Cs2Ac2Ti3O10 (I4/mmm, #139) was studied in r2SCAN, where its ΔE(VB1–VB2) equals 0.00 eV.

TiVO4 (Pm, #6) was studied in r2SCAN+U, where its ratio of bulk modulus to shear modulus equals 2.80, its longitudinal speed of sound equals 8.03 km s⁻¹, its transverse wave speed c_T equals 3.95 km s⁻¹, its average elastic wave velocity v_m equals 4.44 km s⁻¹, its Debye temperature equals 589 K and its minimum phonon thermal conductivity equals 1.8 W/(m K).

Within r2SCAN, Sr3FeN3 (Cmcm, #63) is found to have a minimum iron–nitrogen bond distance d_min of 1.81 Å and a minimum strontium–nitrogen bond distance d_min of 2.48 Å.

RbNa2Np2O7 (P-1, #2) was studied in r2SCAN+U, where its number of 2p electrons per oxygen atom in filled states equals 4.7 and its DOS-weighted average of E − E_VBM over occupied O 2p states equals -2.70 eV.

Within r2SCAN, Rb4LiCu3F12 (I4/mmm, #139) is found to have an in-plane (ab) electron effective mass of 0.51 m0.

Within r2SCAN+rVV10, C18H12Br2 (P21/c, #14) is found to have a bulk modulus K of 13 GPa.

Within r2SCAN, Ca2IrPt3Sn4 (P-4m2, #115) is found to have a bulk resistivity times mean free path along the axis where the product is largest of 38.6 ×10⁻¹⁶ Ω m².

TiW (I4/mmm, #139) was studied in r2SCAN, where its reflectivity for light of wavelength 450 nm equals 51 %, its reflectivity for light of wavelength 550 nm equals 50 %, its reflectivity for light of wavelength 633 nm equals 54 % and its reflectivity for light of wavelength 650 nm equals 55 %.

Within r2SCAN, BaNd2FeS5 (I4/mcm, #140) is found to have a conduction-band effective mass of 4.30 m0.

Within r2SCAN, Ba3SrZn4 (P4/mmm, #123) is found to have an unscreened plasma energy of the conduction electrons of 4.37 eV, a lowest principal unscreened plasma frequency of 3.87 eV, a first (lowest) plasmon energy of 8.64 eV, a localized surface plasmon resonance quality factor −ε_1/ε_2 at 633 nm of 0.38, an opaque-surface solar absorptance α_sol of 34 % and a visible transmittance T_vis at a film thickness of 10 nm of 35 %.

Within r2SCAN, MgIr2Ga (Fm-3m) is found to have a bulk modulus K of 209 GPa.

Within r2SCAN, Ag2CuGeS4 (I-4, #82) is found to have a bare plasma frequency ω_pl of 2.26 eV, an rms Fermi velocity ⟨v_F²⟩^(1/2) of 2.12 ×10⁵ m/s, an electrical resistivity times electron MFP of 23.5 ×10⁻¹⁶ Ω m², a lowest plasma frequency ω_p of 2.11 eV, a maximum Drude plasma frequency of 2.33 eV and a best-axis ρλ of 21.2 ×10⁻¹⁶ Ω m².